{"formula": "In₃AlAs₂Sb₂", "sg": "Cmm2, orthorhombic", "case": "uniaxial strain ∥ [010]: -1%", "xc": "GGA-PBEsol", "wavenumber of the lowest-lying optical phonon at the Brillouin zone centre (negative if imaginary) [cm-1]": 39.91}
{"formula": "Ge₁₃C", "sg": "I4̄m2, tetragonal", "case": "+1% isotropic strain within the (001) plane", "xc": "r²SCAN", "wavenumber of the lowest-lying optical phonon at the Brillouin zone centre (negative if imaginary) [cm-1]": 52.34}